LiAl2VN4 [I-42m]
functional: r²SCAN
bulk modulus: 165 GPa

NiRh2O6 [No. 136]
functional: r²SCAN
bulk modulus: 233 GPa

ZrTa2PbC2 [No. 164]
functional: r²SCAN
density: 11.72 g/cm³
energy above competing phases: 81 meV/atom
cohesive energy: 7.22 eV/atom
states at Fermi level: 0.44 per eV per atom

Nd2As3Se2 [No. 12]
functional: r2SCAN+rVV10
remark: 4f moments left out
net magnetic moment: 0.00 μB/atom